Within transition-state theory on RPBE//r2SCAN+rVV10, the etch step (*Si)GeF3 + HF(g) → *SiH + GeF4(g) (HF breaking the last Ge-Si back bond) on H-terminated Si(111) (one H per surface Si atom) (cell area 1.15 nm²) (remark: r2SCAN+rVV10 missed its lab check on barriers; a lower path may exist) is found to have a log10 of the rate of crossing the barrier in s⁻¹ (from the gas at 1 Torr, per free site, 25 °C) of -30.9, a log10 of the rate of crossing the barrier in s⁻¹ (from the gas at 1 Torr, per free site, 250 °C) of -16.5 and a log10 of the rate of crossing the barrier in s⁻¹ (from the gas at 1 Torr, per free site, 600 °C) of -8.7.
The reaction O-SiH(NMe2)2* + NH2 → O-Si(NMe2)2* + NH3 (hydrogen abstraction by a radical; following O-H* + SiH(NMe2)3 → O-SiH(NMe2)2* + HNMe2; the grafted Si is bonded to one O of the surface) on hydroxylated α-cristobalite SiO₂(101) (single silanols, 4.9 OH/nm²) (cell area 1.63 nm²) was studied in transition-state theory on r2SCAN+rVV10 (remark: not checked against measurements; depends by tenths of an eV on whether the radical is hydrogen-bonded; depends on whether the radical takes a hydrogen bond), where its log10 of the rate of crossing the barrier in s⁻¹ (from the gas at 1 Torr, per free site, 200 °C) equals 5.0, its log10 of the rate of crossing the barrier in s⁻¹ (from the gas at 1 Torr, per free site, 300 °C) equals 4.6 and its log10 of the rate of crossing the barrier in s⁻¹ (from the gas at 1 Torr, per free site, 400 °C) equals 4.3.
The etch step (*N)2(*NH)SiF + FNO(g) → (*N)2SiF2 + *NH(NO) (FNO breaking the Si-N back bond (to *NH)) on β-Si₃N₄(0001) with surface densities of 6.0 NH₂/nm² and 6.0 NH/nm² (1.50 nm² supercell) was studied in transition-state theory on HSE06-D3(BJ)//r2SCAN+rVV10 with a ωB97M-V cluster correction (remark: r2SCAN+rVV10 missed its lab check on barriers; a lower path may exist), where its log10 of the rate of crossing the barrier in s⁻¹ (from the gas at 1 Torr, per free site, 25 °C) equals -21.7, its log10 of the rate of crossing the barrier in s⁻¹ (from the gas at 1 Torr, per free site, 250 °C) equals -12.4, its log10 of the rate of crossing the barrier in s⁻¹ (from the gas at 1 Torr, per free site, 600 °C) equals -7.3 and its log10 of the rate constant of crossing the barrier in s⁻¹ (from the adsorbed state, 25 °C) equals -12.0.
The reaction Si2H6(g) → Si2H5* + H* (dissociative adsorption; Si2H5 goes to the Ge atom and H to the Si atom) at the two atoms of one dimer (bare Si and bare Ge) on clean Si0.75Ge0.25(001)-2×1, strained to the lattice of Si (−1.0%) (2.36 nm² cell) was studied in transition-state theory on HSE06-D3(BJ)//r2SCAN+rVV10 (remark: r2SCAN+rVV10 missed its lab check on barriers; one random arrangement of the alloy), where its log10 of the rate of crossing the barrier in s⁻¹ (from the gas at 1 Torr, per free site, 400 °C) equals 4.2, its log10 of the rate of crossing the barrier in s⁻¹ (from the gas at 1 Torr, per free site, 600 °C) equals 3.6, its log10 of the rate of crossing the barrier in s⁻¹ (from the gas at 1 Torr, per free site, 800 °C) equals 3.2, its log10 of the rate of crossing the barrier in s⁻¹ (from the gas at 1 Torr, per free site, 1000 °C) equals 2.9, its log10 of the rate constant of crossing the barrier in s⁻¹ (from the adsorbed state, 400 °C) equals 9.1 and its log10 of the rate constant of crossing the barrier in s⁻¹ (from the adsorbed state, 600 °C) equals 9.7.
The ligand transfer F* + BBr3 → Br* + BFBr2, which hands Br to a top Al atom (originally bonded to 5 F) on 5-fold site of α-AlF₃(01-12) (1.92 nm² supercell) was studied in transition-state theory on r2SCAN+rVV10 (remark: this method missed its lab check on barriers; a lower path may exist; the products lie above the transition state), where its log10 of the rate of crossing the barrier in s⁻¹ (from the gas at 1 Torr, per free site, 350 °C) equals 4.4, its log10 of the rate constant of crossing the barrier in s⁻¹ (from the adsorbed state, 150 °C) equals 6.3, its log10 of the rate constant of crossing the barrier in s⁻¹ (from the adsorbed state, 250 °C) equals 7.6 and its log10 of the rate constant of crossing the barrier in s⁻¹ (from the adsorbed state, 350 °C) equals 8.5.
The etch step (*Ge)(*GeH)(*Si)SiH + H2O(g) → (*GeH)(*Si)SiH(OH) + *GeH (H2O breaking the Si-Ge back bond) on Si0.5Ge0.5(100)-(2×1), with one H on each dimer atom (at the Si that starts bonded to H at 1.49, Si at 2.36, Ge at 2.40 and Ge at 2.45 Å, whose 2.40 Å bond breaks, 1.22 nm² cell) was studied in transition-state theory on HSE06-D3(BJ)//r2SCAN+rVV10 with a ωB97M-V cluster correction (remark: r2SCAN+rVV10 missed its lab check on barriers; one random arrangement of the alloy), where its log10 of the rate of crossing the barrier in s⁻¹ (from the gas at 1 Torr, per free site, 25 °C) equals -19.2, its log10 of the rate of crossing the barrier in s⁻¹ (from the gas at 1 Torr, per free site, 250 °C) equals -10.0, its log10 of the rate of crossing the barrier in s⁻¹ (from the gas at 1 Torr, per free site, 600 °C) equals -5.0, its log10 of the rate constant of crossing the barrier in s⁻¹ (from the adsorbed state, 25 °C) equals -13.9 and its log10 of the rate constant of crossing the barrier in s⁻¹ (from the adsorbed state, 250 °C) equals -3.4.
The ligand transfer F* + SiCl2(CH3)2 → Cl* + SiFCl(CH3)2, which hands Cl to a top La atom (originally bonded to 9 F) on LaF3(0001) (1.33 nm² cell) was studied in transition-state theory on RPBE//r2SCAN+rVV10 (remark: r2SCAN+rVV10 missed its lab check on barriers; other bonds change too), where its log10 of the rate of crossing the barrier in s⁻¹ (from the gas at 1 Torr, per free site, 150 °C) equals -14.0, its log10 of the rate of crossing the barrier in s⁻¹ (from the gas at 1 Torr, per free site, 250 °C) equals -11.2 and its log10 of the rate of crossing the barrier in s⁻¹ (from the gas at 1 Torr, per free site, 350 °C) equals -9.2.
The etch step F2(g) → F (near the surface, with no covalent bond to it) + F (on its neighbour Si), with the surface's C-Si parted (the first reaction of F2 near the C-Si back bond of (*Si)3CF) on 4H-SiC(000-1), with one F on each top C atom (0.98 nm² supercell) was studied in transition-state theory on RPBE//r2SCAN+rVV10 (remark: r2SCAN+rVV10 missed its lab check on barriers; another bond may react more easily; on the hexagonally stacked one of this polytype's two terraces), where its log10 of the rate of crossing the barrier in s⁻¹ (from the gas at 1 Torr, per free site, 25 °C) equals -26.2, its log10 of the rate of crossing the barrier in s⁻¹ (from the gas at 1 Torr, per free site, 250 °C) equals -13.9 and its log10 of the rate of crossing the barrier in s⁻¹ (from the gas at 1 Torr, per free site, 600 °C) equals -7.2.